Computed values

CsK3Te2Cl8I4 [P-4m2, No. 115] by DFT (PBEsol) (remark: doubtful: the cell and its end members may not have kept one structure) -> Cs2TeCl4I2–K2TeCl4I2 mixing energy (I4/mmm endmembers as reference) 2.562 meV atom⁻¹